Calculated properties

monoclinic K2Ir2TeSe3 in Cm, #8 | DFT-HSE06 (remark: doubtful: it includes the strain energy of another functional's geometry) | energy of mixing from KIrTe2 and KIrSe2 in the R-3m structure 17.55 meV/atom